Simulation summary

* intermetallic CoAgAl2 (P4/mmm): PBEsol (remark: doubtful) net magnetic moment μ 0.1 μB/atom
* lithium vanadium selenide (LiVSe2) (R-3m): PBE net magnetic moment μ 0.5 μB/atom
* manganese telluride (MnTe) (Cmcm): rVV10 net magnetic moment μ 0.0 μB/atom
* C1b MnAuSb: PBEsol (remark: not the ground state) net magnetic moment μ 1.5 μB/atom
* sodium nickel titanium oxide (Na2NiTiO4) (P2/m), (100) plane strained biaxially by -0.75%: RPBE+U net magnetic moment μ 0.2 μB/atom
* Gd2O2Te (I4/mmm): PBEsol+SOC net magnetic moment μ 2.8 μB/atom
* RbCoS2O8 (C2/m): r²SCAN net magnetic moment μ 0.0 μB/atom
* hafnium vanadium platinum selenide (HfVPtSe6) (P3m1): PBE+D3(BJ) net magnetic moment μ 0.1 μB/atom
* Li2EuSiO4 (P3_121): PBE+U net magnetic moment μ 0.9 μB/atom
* WHfV2O8 (Cmmm), spins ferromagnetic: LDA net magnetic moment μ 0.3 μB/atom
* intermetallic CoAuAl (Pm), at 2.5 GPa: PBE net magnetic moment μ 0.3 μB/atom
* iron cobalt boride (FeCoB2) (I-4m2): revPBE net magnetic moment μ 0.4 μB/atom
* intermetallic Co3Sn2 (R-3m), (0001) plane strained biaxially by +1.5%: PBEsol net magnetic moment μ 0.3 μB/atom
* eskolaite (Cr2O3), (11-20) plane strained biaxially by +0.5%: PBEsol net magnetic moment μ 0.0 μB/atom
* V2SSe3 (P3m1), (0001) plane strained biaxially by -2%: LDA net magnetic moment μ 0.1 μB/atom
* manganese cobalt nitride (Mn2Co2N) (Cmmm), +3% shear, axes [010] and [100]: PBEsol net magnetic moment μ 1.3 μB/atom